Computed values

Q: What does r²SCAN give for the (0001) surface of PbTiS2 (space group R-3m)?
A: The surface energy is 0.33 J m-2.